DFT results

NiSiO3 (nickel metasilicate) (space group C2/c, monoclinic), (0 0 1) slab, d_slab = 7.3 Å | rigid-ion Morse (force field) (remark: doubtful: the cells may differ in a second way, such as a distortion that only some of them made, so their differences needn't come from the stated change) | surface energy: 1.65 J/m2
HfNb2VN4 (space group P3m1), neutral N vacancy (next to 3 Hf and 3 Nb), 32-atom cell, from the pure elements | MS-PBEl (remark: doubtful: it includes the strain energy of another functional's geometry) | defect formation energy: 3.07 eV
FePO4 (iron(III) phosphate) (space group C2, monoclinic), germanium-for-phosphorus substitution, 1 of 4 replaced | r2SCAN meta-GGA (remark: doubtful) | net spin moment of the cell: 0.126 μB | largest spin moment on one atom: 4.051 μB
Co2PtNi2 (space group I4/mmm), (110) surface, 3.6 Å film | GGA-PBEsol | net moment: 1.10 μB/atom
Hg3STe2 (1 0 0) (space group I-4m2, tetragonal), d_slab = 8.9 Å | PET-OMat-S (machine-learned potential) | surface energy: 0.09 J/m2
Mn2CoAl (space group F-43m, cubic), tin-for-cobalt substitution, 1 of 8 replaced | GGA-PBEsol (remark: doubtful) | substitution energy: 2.68 eV
Ti2N (dititanium nitride) (space group P-31m, trigonal), (10-11) slab, d_slab = 12.9 Å | DFT-LDA (remark: doubtful: it includes the strain energy of another functional's geometry) | surface energy: 2.64 J/m2
HfTa3V8 (space group P3m1, trigonal), neutral tantalum vacancy (next to 1 Hf, 3 Ta and 12 V), 36-atom supercell | GGA-PBEsol | density of states within about 0.4 eV of the Fermi level: 1.220 states/eV per atom
Cd4FeOSe4 (space group I-4, tetragonal) | r2SCAN+rVV10 | density of states within about 0.2 eV of the Fermi level: 0.151 states/eV per atom | spin polarisation near the Fermi level: -96.60 % | largest spin moment on one atom: 3.439 μB
ZrTiCu (1 0 0) (space group P4/nmm, tetragonal), d_slab = 4.6 Å | r2SCAN meta-GGA | surface energy: 2.10 J/m2
IrInO4 (space group P2_1/c, monoclinic), neutral indium antisite on the iridium site, 24-atom cell, μi = μi(pure element) | SevenNet-0 (machine-learned potential) | defect formation energy: -0.58 eV
InAu2Sb (space group Pmmn, orthorhombic) | MACE-MPA-0 (machine-learned potential) | shear modulus (Hill average): 14.55 GPa | Young's modulus (Hill average): 41.00 GPa | Poisson's ratio (Hill average): 0.409 | longitudinal speed of sound in a polycrystal: 2.928 km/s | transverse speed of sound in a polycrystal: 1.151 km/s | elastic Debye temperature: 135.0 K
RbNaO (space group P4/nmm), (100) surface, 10.1 Å film | BLYP+D3(BJ) | ionization energy: 1.83 eV
SrCa5O6 (space group C2/m, monoclinic) | vdW-DF-cx | hole mass (harmonic mean over directions): 0.829 m_e
In3TeSeS (space group P3m1, trigonal), neutral selenium vacancy (site 2 of 2), 36-atom supercell | r2SCAN+D3(BJ) | computed widest gap near the Fermi level: 0.579 eV | computed gap between filled and empty levels: 0.579 eV
orthorhombic LuGaO3 (1 0 0), d_slab = 5.5 Å | HSE06 hybrid DFT | mean distance to the nearest neighbour: 1.946 Å | distance between the film's outermost nuclei: 4.560 Å | shortest distance between two atoms: 1.869 Å
Lu2O2Se (lutetium oxyselenide) (space group P6_3/mmc, hexagonal), (11-20) slab, d_slab = 3.7 Å | HSE06 hybrid DFT | computed band gap: 3.58 eV
Rh3In (1 0 0) (space group I4/mmm, tetragonal), d_slab = 5.9 Å | r2SCAN meta-GGA | density of states within about 0.2 eV of the Fermi level: 1.226 states/eV per atom
NaICl2 (space group P63/mmc) | HSEsol | mean electron mass: 0.56 m_e
PdAg2F5 (space group P-1, triclinic), neutral fluorine vacancy (site 3 of 3), 32-atom supercell | r2SCAN+D3(BJ)-ATM | net spin moment of the cell: 3 μB | largest spin moment on one atom: 0.678 μB
YZnGe (space group P63/mmc) | DFT-LDA | density of states within about 0.4 eV of the Fermi level: 0.257 states/eV per atom
Sn2SiSe4 (space group Cm) | PET-OMAD-S (machine-learned potential) | volume: 28.3 Å³/atom
W2MoS5Te (space group P3m1, trigonal), neutral sulfur vacancy (site 3 of 5), 36-atom cell, μi = μi(pure element) | MACE-MPA-0+D3(BJ) (machine-learned potential) | defect formation energy: 3.66 eV
Li2CaI4 (1 1 0) (space group C2/m, monoclinic), d_slab = 13.0 Å | HSE12s | computed band gap: 4.95 eV